Simulation summary

RhPt4Pd7 in P-3m1, Au substituting for Pt (site 2 of 2), 8.33% Au | r²SCAN (remark: doubtful: differences from other cells or methods may come from unequal k-meshes, smearings or other settings) | lattice constant c 27.19 Å
tungsten disulfide (WS<sub>2</sub>) in No. 166 | r²SCAN+D3(BJ) (remark: doubtful) | lattice constant c 18.14 Å
Li2TlBiCl6 in R-3, Zn substituting for Li, 1 in 6 | GGA-PBEsol | lattice constant c 22.44 Å | doped-site bond distance d<sub>avg</sub>, averaged over the 6 nearest neighbours 2.482 Å | relative change in mean atomic volume 2.320 %
Y<sub>6</sub>RhTe<sub>2</sub> in No. 157, substitutional Cl on the Te site, on 1 of 6 sublattice sites | r²SCAN | lattice constant c 3.981 Å
GaGeS<sub>3</sub> in No. 162 | HSE06+D3 (remark: doubtful: two programs disagree under rev-vdW-DF2) | lattice constant c 6.611 Å
Bi<sub>3</sub>TeS<sub>2</sub> in No. 164, substitutional Se on the S site (6-fold site), on 1 of 12 sublattice sites | r²SCAN+D3(BJ) (remark: doubtful) | lattice constant c 23.65 Å
cinnabar-type mercury selenide, substitutional Bi on the Hg site, on 1 of 12 sublattice sites | r²SCAN | lattice constant c 10.19 Å | doped-site bond distance d<sub>avg</sub>, averaged over the 2 nearest neighbours 2.924 Å | relative change in mean atomic volume -1.925 %
YPd<sub>4</sub>Ga<sub>8</sub> in No. 139, substitutional Sn on the Ga site (14-fold site), Sn doping level: 12.5% | r²SCAN | lattice constant c 5.580 Å | doped-site bond distance d<sub>avg</sub>, averaged over the 14 nearest neighbours 3.053 Å | relative change in mean atomic volume 3.569 %
Hf<sub>3</sub>AuCu<sub>2</sub>Zn<sub>3</sub> in No. 157 | r²SCAN (remark: doubtful) | lattice constant c 3.521 Å
SnSTe in No. 109, substitutional I on the Te site, on 1 of 8 sublattice sites | GGA-PBEsol | lattice constant c 11.11 Å | doped-site bond distance d<sub>avg</sub>, averaged over the 4 nearest neighbours 3.169 Å | relative change in mean atomic volume 1.835 %
Fe<sub>15</sub>GaAl<sub>4</sub> in No. 123, substitutional Os on the Fe site (site 3 of 6), Os doping level: 6.67% | r²SCAN (remark: doubtful) | lattice constant c 18.46 Å
hafnium oxide (HfO<sub>2</sub>) in No. 137, substitutional Ir on the Hf site, on 1 of 8 sublattice sites | HSE | lattice constant c 5.262 Å | doped-site bond distance d<sub>avg</sub>, averaged over the 4 nearest neighbours 1.995 Å | relative change in mean atomic volume 1.494 %
SnTaO<sub>3</sub> in No. 5, substitutional As on the O site (site 3 of 3), As doping level: 16.7% | r²SCAN (remark: doubtful) | lattice constant c 7.130 Å
α-quartz silica, substitutional Bi on the Si site, on 1 of 9 sublattice sites | r²SCAN | lattice constant c 5.404 Å | doped-site bond distance d<sub>avg</sub>, averaged over the 4 nearest neighbours 2.090 Å | relative change in mean atomic volume 7.954 %
β-tellurium trioxide, substitutional P on the O site, on 1 of 24 sublattice sites | r²SCAN | lattice constant c 13.56 Å | doped-site bond distance d<sub>avg</sub>, averaged over the 2 nearest neighbours 1.578 Å | relative change in mean atomic volume 10.00 %
scheelite scandium vanadate, substitutional Cd on the vanadium site, on 1 of 4 sublattice sites | r²SCAN | lattice constant c 10.37 Å | doped-site bond distance d<sub>avg</sub>, averaged over the 4 nearest neighbours 2.308 Å | relative change in mean atomic volume 11.73 %
beta-gallium(II) sulfide in No. 194, substitutional Zr on the Ga site, on 1 of 16 sublattice sites | r²SCAN+D3(BJ) (remark: doubtful) | lattice constant c 15.59 Å
Sn6SiO8 in I-4m2, Pt substituting for Sn, 1 in 12 | r²SCAN | lattice constant c 9.592 Å | doped-site bond distance d<sub>avg</sub>, averaged over the 2 nearest neighbours 2.056 Å | relative change in mean atomic volume -5.395 %
red lead (Pb<sub>3</sub>O<sub>4</sub>), substitutional Mn on the Pb site (3-fold site), on 1 of 12 sublattice sites | r²SCAN | lattice constant c 6.821 Å | doped-site bond distance d<sub>avg</sub>, averaged over the 3 nearest neighbours 1.861 Å | relative change in mean atomic volume -3.231 %
tetragonal scheelite bismuth vanadate in No. 88, substitutional Ag on the vanadium site, on 1 of 4 sublattice sites | r²SCAN | lattice constant c 11.57 Å | doped-site bond distance d<sub>avg</sub>, averaged over the 4 nearest neighbours 2.089 Å | relative change in mean atomic volume 1.254 %
PtCuAl6 in Pmmm, Au substituting for Pt, 25% Au | r²SCAN | lattice constant c 7.685 Å | doped-site bond distance d<sub>avg</sub>, averaged over the 12 nearest neighbours 2.733 Å | relative change in mean atomic volume 0.680 %
FrCdP in No. 129 | HSE (remark: doubtful: the cell may not be fully relaxed) | lattice constant c 9.250 Å | ρ<sub>calc</sub> 6.349 g/cm³
chalcopyrite AgInS2 in I-42d, Se substituting for In, 1 in 8 | r²SCAN | lattice constant c 11.36 Å | doped-site bond distance d<sub>avg</sub>, averaged over the 4 nearest neighbours 2.598 Å | relative change in mean atomic volume -0.352 %
RbNaMg<sub>2</sub>P<sub>2</sub> in No. 99, substitutional As on the P site (site 2 of 2), As doping level: 6.25% | HSE (remark: doubtful) | lattice constant c 7.938 Å | relative change in mean atomic volume 0.368 %